DFT results

| Formula | Symmetry | Theory | Result |
|---|---|---|---|
| Ti2AgN | No. 63 | DFT-r2SCAN | volume 13 Å³/atom |
| Ca2Ir2Zn3 | No. 12 | DFT-r2SCAN | unscreened plasma energy of free electrons 4.04 eV; least unscreened plasma energy over polarisations 2.82 eV; lowest plasmon 11.59 eV; plasmonic quality −ε1/ε2 at 633 nm 0.52; sunlight absorbed by an opaque piece 40 %; daylight through a 10 nm film 37 % |
| MgPd6Pt | No. 225 | DFT-r2SCAN | field gradient Vzz (Mg) 0.00 ×10²¹ V/m²; field gradient Vzz (Pd) 2.75 ×10²¹ V/m²; field gradient's asymmetry (Pd) 0.28; quadrupole coupling size (Pd) 43.8 MHz; highest NQR line (Pd) 13.0 MHz; field gradient Vzz (Pt) 0.00 ×10²¹ V/m² |
| ScNiPdAl | F-43m | DFT-r2SCAN | bulk modulus 143 GPa |
| Zn(HF)2(AsF6)2 | No. 2 | r²SCAN+rVV10 | quadrupole coupling size (As) 21.9 MHz; highest NQR line (As) 11.6 MHz; field gradient Vzz (H) 3.07 ×10²¹ V/m²; field gradient's asymmetry (H) 0.02; quadrupole coupling size (H) 0.212 MHz; highest NQR line (H) 0.160 MHz |
| La3Y | No. 139 | DFT-r2SCAN | unscreened plasma energy of free electrons 3.82 eV; least unscreened plasma energy over polarisations 3.76 eV; lowest plasmon 7.12 eV; plasmonic quality −ε1/ε2 at 633 nm 0.58; sunlight absorbed by an opaque piece 29 %; daylight through a 10 nm film 22 % |
| BaLa2NbN4 | No. 63 | DFT-r2SCAN | elastic constant (C11) 176 GPa; elastic constant (C12) 62.2 GPa; elastic constant (C13) 72.3 GPa; elastic constant (C22) 162 GPa; elastic constant (C23) 72.4 GPa; elastic constant (C33) 182 GPa |
| Pt6AuGa | No. 123 | DFT-r2SCAN | energy of formation -0.2 eV/atom |
| CsPaOS2 | P21/m | r²SCAN + SOC | valence spin splitting 0.00 meV; valence spin splitting coefficient α 0.00 eV Å; conduction spin splitting 0.00 meV; conduction spin splitting coefficient α 0.00 eV Å |
| CaCo2GeC | No. 63 | DFT-HSE06 | calculated band gap 0.0 eV |
| Ca4GaSi3 | Pmm2 | DFT-r2SCAN | energy of formation -0.6 eV/atom |
| Mg16Al12Sb | No. 8 | DFT-r2SCAN | states at Fermi level with spin-orbit coupling 0.35 per eV per atom |
| Mn2Cm2O7 | No. 227 | r²SCAN+U | interband ε2 (3 eV) 3.5; interband ε2 (5 eV) 5.3 |
| YMgCu10 | No. 47 | DFT-r2SCAN | colour CIELAB (L*) 85; colour CIELAB (a*) 1; colour CIELAB (b*) 8; colour CIELAB (C*) 8 |
| Pb4VO5(BO3) | P21/c | DFT-r2SCAN | electrons per atom (filled shells, B 2p) 1.0; band centre from the valence band top (filled shells, B 2p) -4.51 eV; electrons per atom (filled shells, O 2p) 4.9; band centre from the valence band top (filled shells, O 2p) -2.61 eV |
| UH8C14O6 | No. 12 | r²SCAN+rVV10 shifted to the HSE06 gap | refractive index at 589 nm (at 47° from a) 1.58; refractive index at 589 nm (at 30° from c) 1.97; refractive index at 589 nm (along b) 2.33 |
| C22H26CdN4O6 | No. 5 | r²SCAN+rVV10 | gap slope with pressure -266 meV/GPa; calculated gap slope with log volume 3.47 eV; calculated least direct gap slope with log volume 3.24 eV; hydrostatic bulk modulus 13.0 GPa |
| FePtInO6 | No. 102 | r²SCAN+U | sizes of spin moments (with spin-orbit coupling, Fe) 3.91 μB; sizes of spin moments (with spin-orbit coupling, Pt) 0.42 μB; sizes of spin moments (with spin-orbit coupling, O) 0.14 μB |
| Mg2PtAu | No. 123 | DFT-r2SCAN | plasma frequency 7.31 eV; rms Fermi velocity 11.5 ×10⁵ m/s; resistivity times mean free path 11.0 ×10⁻¹⁶ Ω m²; lowest plasma frequency 5.25 eV; highest plasma frequency 8.15 eV; resistivity times mean free path along best axis 9.22 ×10⁻¹⁶ Ω m² |
| La3Ir2Pd2Sn4 | No. 71 | DFT-r2SCAN | unscreened plasma energy of free electrons 2.72 eV; least unscreened plasma energy over polarisations 2.31 eV; lowest plasmon 12.06 eV; sunlight absorbed by an opaque piece 50 %; daylight through a 10 nm film 33 %; width of hyperbolic range 0.00 eV |
| CdTcO4 | No. 15 | DFT-r2SCAN | Curie Weiss temperature -160 K |
| TiPdCu2Zn | No. 11 | DFT-r2SCAN | resistivity times mean free path along worst axis 28.1 ×10⁻¹⁶ Ω m²; spin polarisation of current 3 % |
| NiPt3 | No. 62 | DFT-r2SCAN | site moments (Ni) 1.15 μB |
| MgCrPd6 | No. 123 | DFT-r2SCAN | resistivity times mean free path along worst axis 14.8 ×10⁻¹⁶ Ω m² |